DFT results

Q: What does GGA-PBE give for trigonal LaYS₃ (space group P3m1)?
A: The lowest optical phonon frequency at Γ (imaginary shown as negative) is 78.26 1/cm and the direction-averaged optical dielectric constant is 6.938.

Task: estimate the PET-OMat-S (machine-learned potential) result for MgCuN (space group F-43m).
Answer: lowest optical phonon frequency at Γ (imaginary shown as negative) 100.5 1/cm